DFT results

Crystal & Symmetry & Case & Functional & Remark & Result \\
\hline
PtRhYSi$_2$ & I$\bar{4}$m2, No. 119 & neutral Rh self-interstitial, 25 atoms per supercell, pure elements as reference & DFT (PBEsol) & - & defect formation energy 1.9 eV \\
Sn2Ge5C & Pm & neutral Sn interstitial, 32-atom cell, from the pure elements & PET-MAD-S 1.6 (machine-learned potential) & - & defect formation energy 2.9 eV \\
Mg3Sc4Al & P4/mmm & (110) surface, 9.9 Å film & DFT-LDA & doubtful: it includes the strain energy of another functional's geometry & surface energy γ 1.4 J m-2 \\
AlY$_3$N & Pm$\bar{3}$m, No. 221 & Ge at the Al position, site fraction 1/7 & r2SCAN+rVV10 & - & density of electronic states g(E) within roughly 0.4 eV on either side of the Fermi level 0.394 states/eV per atom \\
Al$_4$Rh$_4$Ir$_4$CdMg$_3$ & P$\bar{4}$3m, No. 215 & - & PET-OMat-S (machine-learned potential) & - & G$_{VRH}$ 88.84 GPa; VRH-averaged elastic modulus E 227.9 GPa; highest Γ-point phonon frequency of the simulation cell 362.8 1/cm; excess enthalpy over a mechanical mixture of F$\bar{4}$3m MgIrRhAl and F$\bar{4}$3m CdIrRhAl 0.114 meV per atom; Poisson's ratio (Hill) 0.283; speed of sound (longitudinal, polycrystalline) 5.274 km s⁻¹ \\
Al$_3$Cu$_3$Ir$_2$ & P3m1, No. 156 & neutral Cu vacancy (next to 4 Al, 3 Cu and 4 Ir), cell size N$_{atoms}$ = 32 & vdW-DF2 & - & density of electronic states g(E) within roughly 0.4 eV on either side of the Fermi level 0.374 states/eV per atom \\
AlPt$_4$Sc$_2$Ge & Amm2, No. 38 & neutral Al antisite on the Pt site (next to 2 Al, 1 Ge, 4 Pt and 4 Sc), 24 atoms per supercell, pure elements as reference & TM & doubtful: it includes the strain energy of another functional's geometry & defect formation energy 1.0 eV \\
RhMnTiHf & - & thin (110)-oriented layer, approx. thickness 9 Å, Co instead of the outermost Mn & DFT (PBEsol) & - & WF 4.3 eV \\
Ni$_2$AsPO$_8$ & Imm2, No. 44 & - & DFT (r2SCAN) & - & mean P–neighbor distance (6 nearest neighbors) 1.740 angstrom \\
K2NaH3Cl6 & C2/m & - & PET-OMAD-S (machine-learned potential) & - & enthalpy of formation -1.3 eV atom⁻¹ \\
Ba$_6$SiGeO$_2$ & I$\bar{4}$2m, No. 121 & - & DFT-LDA & doubtful: the gap is so narrow that the bands may be crossed or inverted & theoretical electronic band gap 0.0 eV \\
Ga$_2$AsBi & I$\bar{4}$2d, No. 122 & - & DFT (PBEsol) & - & incompressibility 53 GPa \\
Rh$_2$Ir$_7$La$_3$ & R$\bar{3}$m, No. 166 & - & DFT (PBEsol) & without LO-TO splitting & highest Γ-point phonon frequency 249 1/cm \\
Zn$_5$CdSe$_4$TeS & P3, No. 143 & - & DFT (PBEsol) & - & enthalpy of formation -0.6 eV atom⁻¹ \\
V$_2$HfO$_6$(110) surface & C2/m, No. 12 & slab thickness = 9.7 Å & hybrid DFT (HSE06) & - & theoretical electronic band gap 2.9 eV \\
Ga$_2$Pt$_2$CaBa & P$\bar{3}$m1, No. 164 & neutral Ca vacancy, 24 atoms per supercell, pure elements as reference & OFR2 & doubtful: it includes the strain energy of another functional's geometry & defect formation energy 3.0 eV \\
nickel(II) tungstate(010) surface & P2$_1$/c, No. 14 & slab thickness = 9.3 Å & BEEF-vdW & - & EA 6.4 eV \\
Y10Sn3Te3 & P-62m & neutral Sn-on-Te antisite, 32-atom cell & DFT (r2SCAN) & - & density of electronic states g(E) within roughly 0.4 eV on either side of the Fermi level 0.704 states/eV per atom \\
Sn2Si5C & Cm & (010) surface, 5.8 Å film & DFT-LDA & - & density of electronic states g(E) within roughly 0.2 eV on either side of the Fermi level 0.276 states/eV per atom \\
Na$_4$KI$_5$(100) surface & Immm, No. 71 & slab thickness = 9.2 Å & r2SCAN+D3(BJ)-ATM & - & VBM depth below vacuum 5.8 eV \\
CaKClBr$_2$(110) surface & Cmcm, No. 63 & slab thickness = 12.1 Å & DFT (r2SCAN) & - & EA 1.9 eV \\
L12 triiron aluminide & - & - & PBEsol+DMFT & - & largest paramagnetic-state d-shell local moment at long times 1.682 Bohr magnetons; highest instantaneous on-site magnetic moment of the d electrons 2.269 Bohr magnetons; ratio of the quasiparticle effective mass to the band mass 4.282 \\
monoclinic manganese metagermanate(001) surface & - & slab thickness = 7.7 Å & DFT-LDA & not the ground state & net magnetization 1.0 μB/atom \\
CdZn$_2$PbSSe$_3$ & Pmm2, No. 25 & - & DFT (PBEsol) & - & mean atomic volume 26 Å3/atom \\